DFT results

When S on As's site at the As core of the 30° Shockley partial in GaAs (F-43m) (Burgers vector 1/6⟨112⟩, line along ⟨110⟩, glide plane (111), core structure: glide set, with its core atoms paired along the line, one defect per 16.0 Å of line) is calculated with DFT (r2SCAN), the distance between sulfur and its closest atom in the bulk, charge +1 is 2.49 angstrom and the Löwdin charge of S in the bulk, charge state +1 is -0.10 e.
When rutile-structured TiO2 with Ti-site co-substitution of 4 Ga and 4 Ta per 8-f.u. supercell (lowest-energy configuration found, zero stress, space group P-421m, axes of the ideal rutile cell with a ≤ b) is calculated with DFT (PBEsol) (remark: the same calculation in r2SCAN+rVV10 missed its lab check; undoped rutile TiO2 comes out much too soft), the soft TO mode frequency for E ∥ a is 97 cm-1, the frequency of the soft mode polarized along b is 97 cm-1, the frequency of the soft mode polarized along c is 283 cm-1, the soft-mode fraction of the ionic dielectric constant along a is 0.20, the soft-mode fraction of the ionic dielectric tensor component ε_ion,bb is 0.20 and the fraction of the c-axis ionic permittivity due to the soft mode is 0.40.